| Crystal | Symmetry | Case | Method | Remark | Result |
|---|---|---|---|---|---|
| beta-Ga2O3 | C2/m | C on O's site next to Si on Ga's site, charge -1, at a 4-fold site of O and a 4-fold site of Ga, Cs symmetry, local vibrational mode: the highest of 2, shared by the defect's C and Si | DFT (r2SCAN) | its lab check passed, but had no case like this | Δω_harm (²⁸Si→³⁰Si at defect Si) -5.3 cm-1; ¹²C→¹³C isotope shift of the harmonic frequency for the defect's C atom -31.1 cm-1 |
| 2H-WSe2 | P63/mmc | N on Se's site next to Ta on W's site, 2H polytype, at the measured lattice, charge 0, Cs symmetry, local vibrational mode: the 2nd highest of 4 | DFT (r2SCAN) | - | ν_harm(¹⁵N) − ν_harm(¹⁴N) for isotopic substitution of the defect N -19.0 cm-1 |